First-principles data

GaP, (Mg_Ga–Si_Ga) defect complex, Cs-symmetric defect, net charge 0 by RPBE at r²SCAN's lattice -> mean bond length d_Si–P from the defect Si to its 4 nearest P atoms (64-atom host supercell, 1×1×1 k-mesh) 2.274 Å
In-Ga-Zn oxide (amorphous, 5:1:3 metal atomic ratio), O atom (bonded to 1 Ga and 2 Zn at 1.82 to 2.10 Å), undefected host, quenched structure no. 5 by r²SCAN with semicore states (remark: such values missed their lab check; a learned potential made the glass) -> C_Q(¹⁷O) 2.27 MHz
In-Ga-Zn oxide (amorphous, 4:1:1 metal atomic ratio), In atom (bonded to 6 O; 3.77 Å from the defect) at interstitial H (charge -1; as a hydroxyl; nearest metals In at 2.6 Å, In at 2.7 Å, In at 2.8 Å, Zn at 3.2 Å and In at 3.2 Å) by LAK on r²SCAN geometries (remark: such values missed their lab check, which had only other elements; a learned potential made the glass; it may ionize in a larger cell; metals trap two of the electrons, and in HSE06 such forms are almost never as stable as charge +1) -> ¹¹⁵In quadrupole coupling C_Q (eQV_zz/h) -157 MHz
hydroxylated α-Al2O3(0001), with 5.1 terminal OH and 5.1 bridging OH per nm², surface O atom (bonded to 2 H and Al; donating an H bond to O; 0.1 Å below the adsorbate-free surface's top heavy atom) beside intact adsorbed aniline, coverage 0.73 per nm² by r²SCAN on r²SCAN+rVV10 geometries (remark: at best metastable, as a reacted form is lower; a bond of the surface opens) -> ground-state q_Bader(O) -1.39 e, q_Bader(O) with the core hole (hole charge included) -0.92 e
amorphous Ga-Zn oxide (Ga:Zn = 1:1), O atom (bonded to 1 Ga and 3 Zn; 3.01 Å from the defect) at interstitial H (charge +1; as a hydroxyl; nearest metals Ga at 2.4 Å, Zn at 2.7 Å, Ga at 2.8 Å, Zn at 2.8 Å and Ga at 3.4 Å) by r²SCAN (remark: such values missed their lab check; a learned potential made the glass) -> C_Q(¹⁷O) 2.53 MHz, asymmetry parameter η of the electric field gradient tensor 0.62
α-cristobalite SiO2(101) with single silanols (one OH per surface Si) at 4.9 per nm², reaction O-AlMeCl* + O3 → O-AlCl(CH2-OOOH)* (oxidant's insertion; following O-H* + AlMe2Cl → O-AlMeCl* + CH4; the grafted Al is bonded to one O and one OH of the surface), in-plane supercell area 1.63 nm² by transition-state theory on r²SCAN+rVV10 (remark: not checked against measurements; one determinant describes ozone poorly; the saddle may be that of another motion) -> log10 of the rate constant in s⁻¹ from the adsorbed state at 300 °C 8.5, log10 of the rate constant in s⁻¹ from the adsorbed state at 400 °C 9.1
anatase (TiO2), point defect Sc_Ti, total magnetic moment 1 μB for q = 0 and 0 μB for q = -1 by r²SCAN (remark: the same atoms are lower as another defect; from an extrapolated curve; such values missed their lab check) -> Franck–Condon shift d_FC in charge state 0, from the geometry of charge state -1 0.72 eV, Huang–Rhys factor in charge state 0, starting from the geometry of charge state -1 17
(111) surface of copper, initially bare, with 1.5 hydrogen atoms added per square nanometer, recoil ejection of CuH from the surface, whole CuH group kicked away from the surface along its normal, ligands shared with neighbours included, 9 Cu-Cu and 2 H-Cu surface bonds, Cu 0.96 Å below the topmost atom, 0.66 nm² slab cell at 0 K, single trajectory, 4.856 eV recoil by r²SCAN molecular dynamics -> strongest force attracting the CuH species back towards the surface 1.98 eV/Å, upward displacement of the CuH at maximum restoring force 1.50 Å, CuH exit angle relative to the normal as it clears the surface 21 deg, in-plane centre-of-mass kinetic energy of the CuH group as it comes free 0.05 eV, internal (rotational + vibrational) kinetic energy of the ejected CuH as it comes clear 0.00 eV, kinetic energy in the slab upon escape of the CuH species 0.12 eV